With DFT-LDA, we obtain for Mg14 Sb1 Sn1 (Amm2, #38) a density of states N(E) averaged over approximately EF ± 0.4 eV of 0.408 states/eV per atom.